Computed values

Compound	Symmetry	System	Functional	Remark	Mean electron effective mass [electron masses]
Ge2 S5 Sb1 Sc1	P3m1	-	LDA	-	0.73
Mg1 P4 Si2 Zn1	P2$_{1}$	-	r2SCAN	-	0.31
Bi1 Sb3 Se4 Te2	Pm	free-standing 2D crystal, number of layers: 1	PBE+D3(BJ)	-	0.10
Al1 In1 O3	R$\bar{3}$c	-	PBE	-	0.24
Cu1 I1	P4/nmm	free-standing 2D crystal, number of layers: 1	GLLB-SC	-	0.39
Li4GeS2O2	Cmcm	-	vdW-DF	doubtful	0.67
CsAlSO	Imma	-	PBE	-	0.34
S2 Se2 Te1 Zn5	R3m	-	PBEsol	-	0.11
Bi5 Sb1 Te9	Cm	free-standing 2D crystal, 2 layers thick	PBE+D3(BJ)	-	0.08
Na2 Nb1 O6 Ta1	R3	-	PBE	-	3.08
Ca1 Se4 Y2	Fd$\bar{3}$m	-	r2SCAN+rVV10	-	0.50
Bi1 Li2 S4 Sc1	C2/m	-	PBE	doubtful	1.00
Bi1 Sb1 Sn1 Te4	R3m	free-standing 2D crystal, number of layers: 1	rev-vdW-DF2	-	0.10
Cd2 Mg1 Te5 Zn2	Imm2	-	PBEsol	-	0.09
Hf1 O8 Si2 Th1	I$\bar{4}$m2	-	LAK	-	1.94
Pb3 S2 Se1	P$\bar{3}$m1	-	LDA	doubtful	0.12
Hf1 Se6 Zr2	R$\bar{3}$	free-standing 2D crystal, 3 layers thick	PBE	-	0.38
S2 Se1 Zr1	Pm	-	LDA	-	0.69
Li2 Nb1 O6 Ta1	C2	-	PBE	-	1.72
Ga6AlInO12	P1	-	PBEsol	-	0.24
Ge3 N8 Si3	R$\bar{3}$m	-	GLLB-SC	-	0.37
Bi1 Sb1 Se1 Te2	P2/m	-	r2SCAN+D3(BJ)	-	0.10
FeC2N2Te2	C2/m	sheet, 2 layers	rev-vdW-DF2	doubtful	0.64
Ga1 In2 O6 Sc1	R3	-	PBE	-	0.27
La4Hf3ZrO14	R-3m	-	r2SCAN	-	2.63
Cd1 Mg1 O8 Sn2 Zn2	Pm	-	mBJ	-	0.34
ZnF2	P6222	-	PBEsol	-	0.60
Li3 Na1 Nb4 O12	C2	-	r2SCAN	doubtful	2.07
Ga2 O6 Sc1 Y1	R3	-	PBEsol	-	0.39
S2 Zr1	-	free-standing 2D crystal	GFN1-xTB (tight binding)	-	1.35
Al3 As2 In1 P2	P1	-	r2SCAN	-	0.35
BaPb2Zn3O6	C2	-	PBE	doubtful	1.67